Computed values

crystal; space group; system; theory; remark; result
amorphous indium gallium zinc oxide with an atomic ratio of In:Ga:Zn = 2:1:3; -; "O atom (bonded to 1 In, 1 Ga and 2 Zn; 2.62 Å from the defect) at interstitial H (charge -1; as H on metal; nearest metals Zn at 1.6 Å, Zn at 1.7 Å, Zn at 2.8 Å, Zn at 2.8 Å and Ga at 3.0 Å)"; LAK on r²SCAN geometries; "such values missed their lab check; a learned potential made the glass; usually not the lowest form at this charge"; ¹⁷O quadrupolar coupling constant C_Q 1.94 MHz
HZO; Pc; La-Ga pair (La_Hf–Ga_Hf), polar orthorhombic phase, Hf and Zr in alternate (001) planes, charge -1, spin 1/2, about C1 symmetry, nucleus: Zr with 7 O at 2.05 to 2.24 Å, 2.24 Å from the atom with the most spin; PBEsol on HSE06 geometries; "this charge is never the stable one; the isotropic part is numerically unsure by about 3 MHz; the isotropic part lacks core polarization"; a_iso(⁹¹Zr) 10.2 MHz
Ge dangling bond with two Ge and one Si back-bond near the SiO2/Si0.25Ge0.75(001) interface, the Si0.25Ge0.75 relaxed; -; 0.5 Å into the Si0.25Ge0.75 from interface 2, total charge 0, reaction: Ge-H + HF → Ge-F + H2; r²SCAN+rVV10; "one path at one site in one model; the products have a lower arrangement; not checked against measurements"; "ETS − EFS 1.04 eV; reaction energy, ΔE 0.54 eV"
non-crystalline In-Ga oxide of metal composition In:Ga = 2:1; -; "O atom (bonded to 3 In and 1 Ga; 2.92 Å from the defect) at an O vacancy (charge 0; the missing O was bonded to 1 In and 2 Ga; nearest metals Ga at 1.7 Å, Ga at 2.0 Å, In at 2.4 Å, In at 2.9 Å and Ga at 3.7 Å)"; r2SCAN meta-GGA; "not checked against measurements; a learned potential made the glass; it may ionize in a larger cell; with the core hole its sign may differ"; "initial-state O 1s core-level shift (CLS) from the mean O binding energy in the defect-free film 0.60 eV; O 1s binding energy shift in the initial-state approximation, relative to the same atom without the defect 0.00 eV"